r2SCAN gives an AlPt2(210) slab in #62 a work function Φ of 5.06 eV.
r2SCAN gives an InZnZr(11-20) slab in #194 a work function Φ of 4.47 eV.
r2SCAN predicts that the (0001) surface of CsSc2PaS4 in P63/mmc has a work function Φ of 1.87 eV.
r2SCAN predicts that the (001) surface of ZrZnGe in Pnma has a work function Φ of 4.33 eV.
r2SCAN gives the (10-12) surface of NbP in P63/mmc a work function Φ of 4.50 eV.
r2SCAN predicts that the (102) surface of MgRh2Ga in P4/mmm has a work function Φ of 4.46 eV.
r2SCAN predicts that a BiSn2Pt3Hf2Lu(110) slab in #119 has a work function Φ of 3.84 eV.
r2SCAN gives a Sn3Ir(111) slab in #64 a work function Φ of 4.30 eV.
r2SCAN+D4 predicts that a BiSe(0001) slab in #166 has a work function Φ of 4.92 eV.
r2SCAN predicts that the (102) surface of Ti2MnAl in Pmma (no spin) has a work function Φ of 3.44 eV.
r2SCAN predicts that the (11-20) surface of Pt2Ga3 in P-3m1 has a work function Φ of 4.87 eV.
r2SCAN+rVV10 predicts that the (11-21) surface of Cs2Au in P63/mmc has a work function Φ of 1.91 eV.
r2SCAN predicts that an Al2Zr4CaC3(0001) slab in #164 has a work function Φ of 2.93 eV.
r2SCAN+rVV10 predicts that the (115) surface of Pd3Cu2Au4Sn in Pmmm has a work function Φ of 4.99 eV.
r2SCAN predicts that a NiNdO3(001) slab in #62 has a work function Φ of 5.73 eV.
r2SCAN predicts that the (11-26) surface of Mg2Ni3Pt in R-3m has a work function Φ of 4.16 eV.
r2SCAN+rVV10 gives an IrGd2Te(010) slab in #63 a work function Φ of 3.87 eV.
r2SCAN gives the (10-1) surface of NbV5C3 in C2/m a work function Φ of 3.34 eV.
r2SCAN gives the (010) surface of AgSbSiO5 in Pnna a work function Φ of 6.56 eV.
r2SCAN predicts that a SnHf2(11-20) slab in #194 has a work function Φ of 4.15 eV.
r2SCAN gives an Al2TiHf(112) slab in #139 a work function Φ of 4.19 eV.
r2SCAN gives a Ta7N9(10-10) slab in #150 a work function Φ of 4.33 eV.
r2SCAN+rVV10 gives the (001) surface of Y5Ru4Te5 in P4/n a work function Φ of 2.64 eV.
r2SCAN predicts that a Sn2InCuCo2Ta2Hf(11-20) slab in #156 (no spin) has a work function Φ of 4.38 eV.